Simulation summary

Formula & Functional & Remark & σ of the occupied KS defect level over sites, charge -1 [eV] \\
\hline
V_O+H complex in a-InLaO with In:La = 5:1 & DD-PBE0 & a learned potential made the glass; not checked against measurements; leaves out levels buried in the valence band; some of its traps are shallow in r2SCAN, and may ionise in a larger cell & 0.52 \\